NiIrBe2 (space group Fm-3m) by DFT (PBEsol) → phonon-limited resistivity at 300 K along the best direction 3.31 μΩ cm, ratio of the highest to the lowest resistivity by direction 1.00, phonon-limited resistivity at 77 K by Ziman's formula 0.41 μΩ cm, rise of the phonon-limited resistivity with temperature at 300 K 0.42 % per K, Drude lifetime of the electrons at 300 K 30.1 fs, plasma energy in PBEsol 7.01 eV
Sr8H8I5Br3 (space group Pm) by G0W0 with spin-orbit coupling → computed band gap 5.33 eV